At the r²SCAN level, Li2PbMg3O6 [C2/m] shows an electron effective mass m* of 0.43 m_e. According to r2SCAN+rVV10, ordered Cs0.5K1.5NaSb [P3m1, No. 156] has an average QTAIM atomic volume of Cs of 44.5 Å^3, an average QTAIM atomic volume of K of 26.2 Å^3, an average QTAIM atomic volume of Na of 14.2 Å^3 and an average QTAIM atomic volume of Sb of 78.8 Å^3.